DFT results

| Formula | Space group | Case | Functional | Remark | Electron effective mass m* [m_0] |
|---|---|---|---|---|---|
| TaNbN2 | Pc | - | RPBE | doubtful | 0.51 |
| monoclinic KYC4 | No. 12 | - | DFT (PBE) | - | 0.78 |
| γ-InSe | - | ultrathin sheet, number of layers: 3 | PBE+D3(BJ) | - | 0.14 |
| trigonal Sc5AlN6 | No. 157 | - | DFT-LDA | - | 0.40 |
| monoclinic Ga2Ge2O7 | No. 15 | - | DFT (PBE) | - | 0.29 |
| tetragonal BaH2GeO4 | No. 122 | - | DFT (PBEsol) | - | 0.42 |
| Ge2NBr | Pmn21 | - | r2SCAN meta-GGA | - | 0.47 |
| rhombohedral Ga2TeSe | No. 160 | ultrathin sheet, number of layers: 3 | PBE+D3(BJ) | - | 0.14 |
| monoclinic Ge3Sb2Se2STe3 | No. 8 | - | SCAN | - | 0.14 |
| rhombohedral BiSbI6 | No. 146 | - | r2SCAN+D3(BJ) | - | 0.54 |
| rhombohedral SnGeBi2Sb2S8 | No. 160 | - | DFT (PBE) | - | 0.27 |
| monoclinic SnPtS2Se2 | No. 10 | ultrathin sheet, 1 monolayer | r2SCAN+D3(BJ) | - | 0.45 |